We ran r2SCAN+D4 on the (11-20) surface of Hg3S2Se (P3m1) (8.4 Å film) (remark: doubtful: the cells may differ in a second way, such as a distortion that only some of them made, so their differences needn't come from the stated change) and found that its calculated band-gap energy is 0.93 eV.
When La$_3$Au$_2$ (Fmmm, #69) is calculated with PBEsol, the bulk modulus is 51 GPa.
When a (010)-oriented surface of ordered Hg$_{0.5}$Zn$_{0.5}$S$_{0.25}$Te$_{0.75}$ (Cm, #8) (4.3 Å film) is calculated with HSE06, the calculated band-gap energy is 2.86 eV.
When MnCl4 (C2/c) is calculated with HSE06, the calculated widest band gap in the vicinity of the Fermi level is 1.703 eV, the calculated occupied-unoccupied gap is 1.703 eV and the maximum site-projected spin moment is 3.102 μ_B.
We ran MACE-MPA-0 (machine-learned potential) on Y$_2$Co$_2$IrRh (C2/m, #12) (remark: not the ground state) and found that its Voigt–Reuss–Hill shear modulus is 44.33 GPa, its Young's modulus E in the Hill approximation is 119.3 GPa, its frequency of the highest optical mode at Γ in the computed cell is 237.6 cm-1, its enthalpy of mixing ΔH$_{mix}$ from the R-3m end members Y$_2$Ir$_3$Rh and Y$_2$Co$_3$Rh is -27.16 meV per atom, its Poisson's ratio (Hill) is 0.345 and its longitudinal sound speed in the polycrystalline material is 4.407 km s⁻¹.
We ran HSE06 on the (100) surface of Pu2Ni2In (P4/mbm) (7.1 Å film) (remark: not the ground state) and found that its net magnetic moment μ is 2.12 Bohr magnetons per atom.
When a (100)-oriented surface of ScNiSn (Pnma, #62) (9.9 Å film) is calculated with PBEsol, the D(E) averaged from about 0.2 eV below to about 0.2 eV above E$_F$ is 0.617 states/eV per atom.
When Ni3In (P63/mmc) is calculated with PBEsol, the net magnetic moment μ is 0.12 Bohr magnetons per atom.
We ran AM05 on a tin atom occupying an indium lattice site in HgIn$_2$PbCl$_4$ (C2/m, #12) (1 in 6) and found that its substitution energy E$_{sub}$ is 0.85 eV.
When MgAu$_6$Zn$_5$ (Immm, #71) is calculated with r2SCAN+SOC, the D(E) averaged from about 0.4 eV below to about 0.4 eV above E$_F$ is 0.225 states/eV per atom.
When a thin film exposing the (110) face of Rb$_3$Bi (about 10 Å thick, with K for the outermost Rb) is calculated with PBEsol+D3(BJ), the D(E) averaged from about 0.2 eV below to about 0.2 eV above E$_F$ is 0.698 states/eV per atom.
When a (100)-oriented surface of HfTiNiSi$_2$ (I-4m2, #119) (7.6 Å film) is calculated with HSE06, the E$_{vac}$ − E$_F$ is 4.08 eV.